Calculated properties

formula & space group & case & functional & result & experiment \\
\hline
orthorhombic AlNbO$_{4}$ (aluminum niobate) & Cmmm, No. 65 & under uniaxial strain of +3% in the [100] direction & SCAN & calculated minimum direct band gap 1.723 eV & - \\
triclinic Sc$_{2}$SnSi$_{3}$O$_{11}$ & P1, No. 1 & - & DD-r2SCANH & calculated minimum direct band gap 7.440 eV & - \\
cubic TaRuBi & F$\bar{4}$3m, No. 216 & - & GGA-PBEsol & calculated minimum direct band gap 0.914 eV & - \\
orthorhombic Pb$_{2}$CdS$_{3}$ & Immm, No. 71 & (001) biaxial strain, ε = +4.5% & DD-RSH-CAM & calculated minimum direct band gap 1.654 eV & - \\
hexagonal PtS$_{2}$ (platinum disulfide) & P6$_{3}$mc, No. 186 & - & TM & calculated minimum direct band gap 1.157 eV & - \\
Sc2Ga3N5 & Imm2 & on the lattice of Sc2Al3N5 & DD-r2SCANH & calculated minimum direct band gap 4.145 eV & - \\
rhombohedral CNH$_{6}$F & R3m, No. 160 & (0001) biaxial strain, ε = +1% & HSE06+D3 & calculated minimum direct band gap 8.463 eV; elastic strain energy 0.133 meV per atom; mean in-plane stress (negative in compression) 0.460 GPa & - \\
tetragonal Be$_{2}$SnSiAs$_{4}$ & I$\bar{4}$, No. 82 & - & HISS & calculated minimum direct band gap 1.938 eV; hole effective mass (harmonic mean over directions) 0.218 m_e; Hill shear modulus 58.78 GPa; Hill-averaged Young's modulus 141.9 GPa; C$_{11}$ 139.4 GPa; C$_{12}$ 52.00 GPa & - \\
cubic Cs$_{2}$SrCdCl$_{6}$ & Fm$\bar{3}$m, No. 225 & +1.6% (110) biaxial strain, out-of-plane dimension fixed & mBEEF & calculated minimum direct band gap 4.771 eV & - \\
K2CaMgAs2 & P-4m2 & - & HSE & calculated minimum direct band gap 1.968 eV & - \\
tetragonal BaMgPF & P4/nmm, No. 129 & using the BaMgAsF cell parameters & DSH & calculated minimum direct band gap 3.011 eV & - \\
Ba2GaSbO6 & Fm-3m & - & r2SCAN+D3(BJ) & calculated minimum direct band gap 1.258 eV & - \\
PF3 & Ama2 & at 1 GPa & HSE06+D3(BJ) & calculated minimum direct band gap 7.421 eV & - \\
triclinic Sc$_{4}$GaB$_{3}$O$_{12}$ & P$\bar{1}$, No. 2 & - & DD-RSH-CAM & calculated minimum direct band gap 6.744 eV & - \\
hexagonal WS$_{2}$ (tungsten disulfide) & P6$_{3}$/mmc, No. 194 & using the WSe$_{2}$ cell parameters & DFT-LDA & calculated minimum direct band gap 1.338 eV & unstrained WS2 (P63/mmc): smallest direct gap 1.98 eV (300 K, A exciton transition energy, exciton binding not added) \\
monoclinic Sc$_{2}$InAl$_{2}$N$_{5}$ & C2/m, No. 12 & (001) biaxial strain, ε = +1% & HSE & calculated minimum direct band gap 3.187 eV & - \\